Crystal; Case; Theory; Remark; Binding energy (positive if bound) relative to interstitial H 6.9 Å into the amorphous InGaZn4O7 (Fermi level at the CBM of amorphous InGaZn4O7) [eV]
C on O's site with added H near the interface of amorphous Al2O3 on amorphous InGaZn4O7; 1.9 Å into the amorphous InGaZn4O7 from interface 1; HSE06; "one site in one model; includes a wider rearrangement of the stack; not checked against measurements"; -0.37